Calculated properties

- trigonal AlBP2 [P-3m1, trigonal], at 8 GPa: DFT-r2SCAN DOS within ~0.2 eV of E_F 0.265 states/eV per atom
- MnFeNi6 [P4/mmm], +0.5% biaxial strain in the (001) plane: MEAM (force field) volume 11.3 A^3/atom